Calculated properties

| Formula | Space group | Case | Theory | Result |
|---|---|---|---|---|
| ZrTi6PtSi8 | Pm | at 2.5 GPa | DFT (r2SCAN) | lattice constant a 5.000 Å; cell parameter along the b axis 3.672 Å; lattice parameter c 12.98 Å; density 5.560 g/cm3; average distance from each atom to its closest neighbor 2.480 Å; shortest Pt nearest-neighbour distance 2.461 Å |
| Sn3SiGe4 | P3m1 | +1.5% biaxial strain in the (0001) plane | DFT (PBE) | lattice constant a 4.341 Å; lattice parameter c 14.00 Å; density 4.905 g/cm3; average distance from each atom to its closest neighbor 2.603 Å; shortest Sn nearest-neighbour distance 2.621 Å; longest Sn bond length in the first coordination shell 2.715 Å |
| Mn2HgCd | Fm-3m | +1.2% uniaxial strain along [111] | DFT (PBE) | lattice constant a 6.604 Å; density 9.754 g/cm3; average distance from each atom to its closest neighbor 2.851 Å; shortest Mn nearest-neighbour distance 2.850 Å; longest Mn bond length in the first coordination shell 2.887 Å; mean transverse normal strain -0.204 % |
| InAl2Sb3 | P3m1 | +1.5% uniaxial strain along [1-100] | DFT (PBE) | lattice constant a 4.544 Å; lattice parameter c 10.99 Å; density 4.556 g/cm3; average distance from each atom to its closest neighbor 2.722 Å; shortest Al nearest-neighbour distance 2.687 Å; longest Al bond length in the first coordination shell 2.755 Å |